According to RPBE, the B20 CoSi(001) / 4 atomic planes of hcp Ru(0001) / B20 CoSi(001) junction (stacking sequence from the bottom, 5:15:5 surface-cell match, coherency strain at most 1.7%, relative azimuthal rotation of close-packed rows between neighbours 3° then 3°) (remark: the same calculation in r2SCAN missed its lab check; an idealized interface) has a work of adhesion (between the lower CoSi and the Ru) of 3.05 J/m².
At the RPBE level, the L12 Al3Sc(111) / 7 atomic planes of N-terminated rock-salt TaN(111) / L12 Al3Sc(111) junction (layers named in order from the bottom, domain matching 4:13:4 in surface cells, strain within 2.1%, close-packed rows offset in azimuth by 14° then 14° relative to the preceding layer, two leads crystallographically aligned) (remark: the same calculation in r2SCAN missed its lab check; an idealized interface) shows a work of adhesion (between the lower Al3Sc and the TaN) of 1.11 J/m².